Simulation summary

With DFT-HSE06, we obtain for Rb2AgVSe4 in P4_2/nnm a calculated band gap Eg of 0.90 eV.
With r2SCAN+rVV10, we obtain for calcium peroxide (CaO2) in P3_121 a calculated band gap Eg of 3.83 eV.
With r2SCAN+rVV10, we obtain for GeS2 in Cmmm a calculated band gap Eg of 1.44 eV. When GeS2 (phase not stated) is measured, the band gap is 3.4 eV.
With DFT-HSE06, we obtain for HgAs2 in Pna2_1 a calculated band gap Eg of 0.96 eV.